Calculated properties

amorphous InGaZnO4 of low density (5.24 g/cm³), Zn atom (neighbours O at 1.87, 1.91 and 1.93 Å; nearest metal Ga at 3.16 Å; 2.49 Å from the defect) at interstitial H (charge 0; as H on metal; nearest metals Zn at 1.7 Å, In at 2.2 Å, Zn at 2.5 Å, Ga at 2.8 Å and In at 3.1 Å) / r2SCAN meta-GGA (remark: a learned potential made the glass; the structure isn't a minimum in HSE06; this form is never the stable one in HSE06) / net s spin on the atom (in its PAW sphere) -0.002 electrons / net p spin on the atom (in its PAW sphere) -0.002 electrons / net d spin on the atom (in its PAW sphere) 0.003 electrons